1. triclinic As16S17(10-1) surface (P1, no. 1): r²SCAN+rVV10 surface energy 0.16 J/m2
2. C36 NbZn2(20-21) surface: DFT (r2SCAN) surface energy 2.09 J/m2
3. hexagonal Fe6Ge6Nb(10-10) surface (P6/mmm, no. 191): DFT (r2SCAN) surface energy 1.47 J/m2
4. tetragonal CdLiPS4(100) surface (I-4, no. 82): DFT (r2SCAN) surface energy 0.29 J/m2
5. LiNbO3-type magnesium metastannate(11-23) surface: DFT (r2SCAN) (remark: may be polar) surface energy 2.01 J/m2
6. trigonal Al4Ga2O9(11-22) surface (P-3c1, no. 165): DFT (r2SCAN) surface energy 1.89 J/m2
7. monoclinic trichlorotriazine(10-1) surface (C2/c, no. 15): r²SCAN+D4 surface energy 0.11 J/m2
8. orthorhombic CeCrN2(102) surface (Pnma, no. 62): DFT-PBEsol surface energy 1.77 J/m2
9. cubic Al4Li3Rh(110) surface (Im-3m, no. 229): DFT (r2SCAN) surface energy 0.91 J/m2
10. Mg2AlCr3S8 (R-3m), (01-12) surface: DFT (r2SCAN) surface energy 0.75 J/m2
11. orthorhombic Cu2HgSSe2(100) surface (Cmc2_1, no. 36): DFT (r2SCAN) surface energy 0.37 J/m2
12. tetragonal tristrontium aluminate(001) surface (I4/mmm, no. 139): DFT (r2SCAN) surface energy 0.70 J/m2